## Be2CdZn2S5 (space group R3m), at 12 GPa
DFT-PBEsol results
static dielectric constant: 8.2

## Hf$_2$WSe$_2$Te$_4$ (space group P3m1, No. 156)
r²SCAN+rVV10 results
volume: 26.9 Å³/atom

## K$_2$MnI$_5$Br (space group I4mm, No. 107)
hybrid DFT (HSE06) results
density of states within about 0.2 eV of the Fermi level: 0.189 states/eV per atom
spin polarisation near the Fermi level: 50.65 %
largest spin moment on one atom: 3.926 μB

## Fe3Cu3Sb2As (space group P-6)
DFT (r2SCAN) results
remark: not the ground state
lowest optical phonon at the zone centre (negative if imaginary): 11.03 cm⁻¹